Simulation summary

The (111) surface plane of cubic La2Pa6As7 (Fm-3m) was studied in r²SCAN, where its specific surface energy equals 1.5 J/m^2.
The (110) surface of Ba2Pt2Ag (Cmce) was studied in r²SCAN, where its specific surface energy equals 0.6 J/m^2.
Within PBE, the (111) surface plane of cubic YRe2 (Fd-3m) is found to have a specific surface energy of 2.1 J/m^2.
Within r²SCAN, the (10-1) surface plane of monoclinic BaNiAs (P21/c) (nonmagnetic calculation) is found to have a specific surface energy of 0.8 J/m^2.
The (0001) surface plane of trigonal TiRe4OsN2 (P-3m1) (alternate slab termination) was studied in r²SCAN, where its specific surface energy equals 3.0 J/m^2.
Within r²SCAN+rVV10, the (001) surface plane of tetragonal BeNH (P4/nmm) is found to have a specific surface energy of 0.2 J/m^2.
The (001) surface of BaRuGe (P4/nmm) was studied in PBE, where its specific surface energy equals 0.1 J/m^2.
The (021) surface of Pd4P (Cmmm) was studied in r²SCAN, where its specific surface energy equals 1.4 J/m^2.
Within r²SCAN, the (20-3) surface of Nd4N2Se3 (C2/m) is found to have a specific surface energy of 0.8 J/m^2.
The (131) surface plane of orthorhombic LiSrPd4 (Cmmm) was studied in LDA, where its specific surface energy equals 1.3 J/m^2.
The (100) surface plane of orthorhombic IrB3S3 (Cmc21) was studied in r²SCAN, where its specific surface energy equals 1.0 J/m^2.
Within r²SCAN, the (111) surface of Nb3Si (Pm-3m) is found to have a specific surface energy of 1.8 J/m^2.
The (110) surface plane of cubic GaAs was studied in r²SCAN+rVV10, where its specific surface energy equals 0.9 J/m^2. When it is measured, the surface energy is 0.86 J/m² (zinc-blende, (110) face).
The (0001) surface plane of trigonal CdSb2O6 (P-31m) (alternate slab termination) was studied in r²SCAN+rVV10 (remark: may be polar), where its specific surface energy equals 1.9 J/m^2.
Within r²SCAN, the (10-11) surface plane of hexagonal PrRh3B2 (P6/mmm) is found to have a specific surface energy of 1.6 J/m^2.
Within r²SCAN+rVV10, the (110) surface of Zr2ReNi (Fm-3m) is found to have a specific surface energy of 2.3 J/m^2.
Within r²SCAN+rVV10, the (010) surface of InSbO4 (P2/c) is found to have a specific surface energy of 1.4 J/m^2.
The (001) surface of NdSeF (P4/nmm) was studied in r²SCAN, where its specific surface energy equals 0.4 J/m^2.
The (100) surface plane of cubic OsAl12 (Im-3) was studied in r²SCAN, where its specific surface energy equals 1.2 J/m^2.
Within PBE, the (010) surface plane of orthorhombic LaIr (Cmcm) is found to have a specific surface energy of 0.7 J/m^2.
Within r²SCAN, the (111) surface plane of cubic CaLuRh2 (Fm-3m) is found to have a specific surface energy of 1.5 J/m^2.
The (112) surface plane of tetragonal PrAlSi (I41md) was studied in r²SCAN, where its specific surface energy equals 1.1 J/m^2.
Within r²SCAN, the (111) surface of Ba3Rh7B6 (F222) (another cut) is found to have a specific surface energy of 1.1 J/m^2.
The (10-11) surface plane of hexagonal HfZr2 (P6/mmm) was studied in r²SCAN, where its specific surface energy equals 1.9 J/m^2.